formula  case  method  remark  surface energy [J/m²]
Cs2SnI6 double perovskite(111) surface  film 20.9 angstroms in thickness  r²SCAN  doubtful: it includes the strain energy of another functional's geometry  0.07